Computed values

Task: estimate the LAK with a full core hole on r2SCAN geometries result for an O atom (of a hydroxyl; neighbours Zn at 2.01 Å (which has 4 O), Zn at 2.01 Å (5 O), Zn at 2.04 Å (4 O); H at 0.971 Å; 0.97 Å from the defect) at interstitial H (charge +1; as a hydroxyl; nearest metals Zn at 2.2 Å, Zn at 2.3 Å, Zn at 2.5 Å, Zn at 2.7 Å and Zn at 2.7 Å) in amorphous oxide of In and Zn in the atomic ratio 1:3 (1 eV broadening, energies calibrated against the measured ZnO peak) (remark: not checked against measurements; a learned potential made the glass).
Answer: O K-edge XAS peak cross-section (1st of 2 peaks) 1.21 Mb and X-ray absorption cross-section σ at the 2nd of 2 O K-edge peaks 0.50 Mb

Task: estimate the r2SCAN with half a core hole result for an O atom (neighbours Ga at 1.82 Å (which has 4 O), Ga at 1.88 Å (4 O), Zn at 1.96 Å (3 O); 2.97 Å from the defect) at an O vacancy (charge 0; the missing O was bonded to 1 In and 2 Zn; nearest metals Zn at 1.8 Å, In at 1.8 Å, Zn at 1.8 Å, In at 3.4 Å and In at 3.4 Å) in amorphous phase of In-Ga-Zn-O with 1:3:2 cation stoichiometry (1 eV broadening, energies calibrated against the measured ZnO peak) (remark: not checked against measurements; a learned potential made the glass).
Answer: O K-edge XAS peak cross-section (1st of 3 peaks) 0.86 Mb, X-ray absorption cross-section σ at the 2nd of 3 O K-edge peaks 1.17 Mb and absolute height of the 3rd of 3 oxygen K-edge absorption peaks 0.79 Mb

Q: What does r2SCAN with a full core hole give for an O atom (neighbours Ga at 1.80 Å (which has 4 O), Ga at 1.92 Å (5 O), In at 2.16 Å (6 O)) in amorphous oxide of In and Ga in the atomic ratio 2:1 (quenched sample no. 5, free of defects, convolved with a 1 eV broadening function, energies calibrated on the observed peak of ZnO) (remark: not checked against measurements; a learned potential made the glass)?
A: The O K-edge XAS peak cross-section (1st of 3 peaks) is 0.97 Mb, the X-ray absorption cross-section σ at the 2nd of 3 O K-edge peaks is 0.80 Mb and the absolute height of the 3rd of 3 oxygen K-edge absorption peaks is 0.37 Mb.

Task: estimate the r2SCAN with half a core hole result for an O atom (neighbours Zn at 1.97 Å (which has 4 O), Zn at 2.07 Å (5 O), In at 2.08 Å (5 O), In at 2.29 Å (5 O); 2.93 Å from the defect) at an O vacancy (charge 0; the missing O was bonded to 1 In and 3 Zn; nearest metals Zn at 1.7 Å, Zn at 1.8 Å, In at 2.2 Å, Zn at 2.7 Å and In at 3.0 Å) in amorphous oxide of In and Zn in the atomic ratio 1:2 (1 eV broadening, energies calibrated against the measured ZnO peak) (remark: not checked against measurements; a learned potential made the glass; it may ionize in a larger cell; includes a lasting rearrangement of the glass).
Answer: O K-edge XAS peak cross-section (1st of 2 peaks) 0.71 Mb and X-ray absorption cross-section σ at the 2nd of 2 O K-edge peaks 1.09 Mb

Task: estimate the LAK with a full core hole on r2SCAN geometries result for an O atom (neighbours Ga at 1.85 Å (which has 4 O), Zn at 1.99 Å (4 O), Zn at 2.00 Å (4 O), In at 2.44 Å (5 O); 1.94 Å from the defect) at an O vacancy (charge +2; the missing O was bonded to 1 In and 2 Zn; nearest metals Zn at 2.0 Å, In at 2.2 Å, Zn at 2.4 Å, Ga at 2.7 Å and Ga at 2.7 Å) in amorphous InGaZnO4 (1 eV broadening, energy scale calibrated to ZnO's measured peak) (remark: not checked against measurements; a learned potential made the glass).
Answer: O K-edge XAS peak cross-section (1st of 2 peaks) 1.07 Mb and X-ray absorption cross-section σ at the 2nd of 2 O K-edge peaks 0.57 Mb

Task: estimate the r2SCAN with a full core hole result for an O atom (neighbours In at 1.99 Å (which has 5 O), In at 2.07 Å (5 O), In at 2.11 Å (5 O)) in amorphous oxide of In and Zn in the atomic ratio 5:1 (quenched sample no. 2, free of defects, convolved with a 1 eV broadening function, energies calibrated on the observed peak of ZnO) (remark: not checked against measurements; a learned potential made the glass).
Answer: O K-edge XAS peak cross-section (1st of 5 peaks) 0.88 Mb, X-ray absorption cross-section σ at the 2nd of 5 O K-edge peaks 0.69 Mb, absolute height of the 3rd of 5 oxygen K-edge absorption peaks 0.60 Mb, photoabsorption cross-section σ at O K-edge peak 4 of 5 0.40 Mb and photoabsorption cross-section σ at O K-edge peak 5 of 5 0.42 Mb

Task: estimate the r2SCAN with half a core hole result for an O atom (neighbours Ga at 1.81 Å (which has 4 O), Zn at 2.00 Å (5 O), In at 2.15 Å (6 O), In at 2.51 Å (6 O)) in amorphous In-Ga-Zn oxide (In:Ga:Zn = 2:2:1) (defect-free, quenched sample 8, 1 eV broadening, energy scale calibrated to ZnO's measured peak) (remark: not checked against measurements; a learned potential made the glass).
Answer: O K-edge XAS peak cross-section (1st of 3 peaks) 0.90 Mb, X-ray absorption cross-section σ at the 2nd of 3 O K-edge peaks 1.28 Mb and absolute height of the 3rd of 3 oxygen K-edge absorption peaks 0.80 Mb

Q: What does r2SCAN with half a core hole give for an O atom (neighbours Zn at 1.90 Å (which has 4 O), Zn at 1.94 Å (4 O), Zn at 1.95 Å (4 O), In at 2.64 Å (6 O)) in amorphous phase of In-Ga-Zn-O with 5:1:3 cation stoichiometry (quenched sample no. 6, free of defects, convolved with a 1 eV broadening function, energies calibrated on the observed peak of ZnO) (remark: not checked against measurements; a learned potential made the glass)?
A: The O K-edge XAS peak cross-section (1st of 3 peaks) is 1.00 Mb, the X-ray absorption cross-section σ at the 2nd of 3 O K-edge peaks is 1.05 Mb and the absolute height of the 3rd of 3 oxygen K-edge absorption peaks is 0.49 Mb.

Q: What does LAK with a full core hole on r2SCAN geometries give for an O atom (neighbours Zn at 1.98 Å (which has 4 O), In at 2.11 Å (6 O), In at 2.12 Å (5 O), Zn at 2.21 Å (5 O)) in amorphous phase of In-Ga-Zn-O with 3:2:1 cation stoichiometry (quenched sample no. 6, free of defects, convolved with a 1 eV broadening function, energies calibrated on the observed peak of ZnO) (remark: not checked against measurements; a learned potential made the glass)?
A: The O K-edge XAS peak cross-section (1st of 4 peaks) is 0.81 Mb, the X-ray absorption cross-section σ at the 2nd of 4 O K-edge peaks is 0.82 Mb, the absolute height of the 3rd of 4 oxygen K-edge absorption peaks is 0.52 Mb and the photoabsorption cross-section σ at O K-edge peak 4 of 4 is 0.50 Mb.

Task: estimate the LAK with a full core hole on r2SCAN geometries result for an O atom (neighbours Zn at 1.89 Å (which has 4 O), Zn at 1.96 Å (4 O), Zn at 2.00 Å (5 O), Zn at 2.18 Å (5 O)) in amorphous In-Zn oxide (In:Zn = 1:5) (defect-free, quenched sample 4, 1 eV broadening, energy scale calibrated to ZnO's measured peak) (remark: not checked against measurements; a learned potential made the glass).
Answer: O K-edge XAS peak cross-section (1st of 3 peaks) 0.94 Mb, X-ray absorption cross-section σ at the 2nd of 3 O K-edge peaks 0.91 Mb and absolute height of the 3rd of 3 oxygen K-edge absorption peaks 0.41 Mb

Q: What does r2SCAN with a full core hole give for an O atom (neighbours Ga at 1.92 Å (which has 5 O), Zn at 1.93 Å (4 O), Zn at 1.95 Å (4 O), Zn at 2.39 Å (5 O)) in amorphous oxide of Ga and Zn in the atomic ratio 1:2 (quenched sample no. 1, free of defects, convolved with a 1 eV broadening function, energies calibrated on the observed peak of ZnO) (remark: not checked against measurements; a learned potential made the glass)?
A: The O K-edge XAS peak cross-section (1st of 2 peaks) is 1.17 Mb and the X-ray absorption cross-section σ at the 2nd of 2 O K-edge peaks is 0.43 Mb.

Task: estimate the r2SCAN with half a core hole result for an O atom (of a hydroxyl; neighbours Zn at 1.94 Å (which has 4 O), In at 2.06 Å (5 O); H at 0.987 Å; 0.99 Å from the defect) at interstitial H (charge +1; as a hydroxyl; nearest metals Zn at 2.5 Å, In at 2.7 Å, Zn at 2.7 Å, In at 2.8 Å and In at 3.5 Å) in amorphous phase of In-Ga-Zn-O with 2:1:2 cation stoichiometry (1 eV broadening, energies calibrated against the measured ZnO peak) (remark: not checked against measurements; a learned potential made the glass; includes a lasting rearrangement of the glass).
Answer: O K-edge XAS peak cross-section (1st of 2 peaks) 0.98 Mb and X-ray absorption cross-section σ at the 2nd of 2 O K-edge peaks 1.43 Mb

Q: What does r2SCAN with a full core hole give for an O atom (neighbours Zn at 1.94 Å (which has 4 O), Zn at 1.94 Å (5 O), Zn at 2.10 Å (4 O), In at 2.19 Å (6 O)) in amorphous phase of In-Ga-Zn-O with 2:1:3 cation stoichiometry (quenched sample no. 6, free of defects, convolved with a 1 eV broadening function, energies calibrated on the observed peak of ZnO) (remark: not checked against measurements; a learned potential made the glass)?
A: The O K-edge XAS peak cross-section (1st of 2 peaks) is 0.78 Mb and the X-ray absorption cross-section σ at the 2nd of 2 O K-edge peaks is 1.11 Mb.

Q: What does r2SCAN with half a core hole give for an O atom (neighbours Zn at 1.89 Å (which has 4 O), Zn at 1.96 Å (4 O), Zn at 1.99 Å (4 O), Zn at 2.00 Å (4 O)) in amorphous oxide of Ga and Zn in the atomic ratio 1:5 (quenched sample no. 1, free of defects, convolved with a 1 eV broadening function, energies calibrated on the observed peak of ZnO) (remark: not checked against measurements; a learned potential made the glass)?
A: The O K-edge XAS peak cross-section (1st of 2 peaks) is 1.34 Mb and the X-ray absorption cross-section σ at the 2nd of 2 O K-edge peaks is 0.58 Mb.

Q: What does LAK with a full core hole on r2SCAN geometries give for an O atom (neighbours Ga at 1.80 Å (which has 4 O), Ga at 1.83 Å (5 O), Zn at 2.07 Å (4 O)) in amorphous oxide of Ga and Zn in the atomic ratio 5:1 (quenched sample no. 4, free of defects, convolved with a 1 eV broadening function, energies calibrated on the observed peak of ZnO) (remark: not checked against measurements; a learned potential made the glass)?
A: The O K-edge XAS peak cross-section (1st of 3 peaks) is 0.98 Mb, the X-ray absorption cross-section σ at the 2nd of 3 O K-edge peaks is 0.77 Mb and the absolute height of the 3rd of 3 oxygen K-edge absorption peaks is 0.42 Mb.

Task: estimate the r2SCAN with a full core hole result for an O atom (neighbours Ga at 1.88 Å (which has 5 O), Ga at 2.00 Å (5 O), In at 2.17 Å (6 O)) in amorphous phase of In-Ga-Zn-O with 3:1:1 cation stoichiometry (quenched sample no. 5, free of defects, convolved with a 1 eV broadening function, energies calibrated on the observed peak of ZnO) (remark: not checked against measurements; a learned potential made the glass).
Answer: O K-edge XAS peak cross-section (1st of 2 peaks) 1.41 Mb and X-ray absorption cross-section σ at the 2nd of 2 O K-edge peaks 0.71 Mb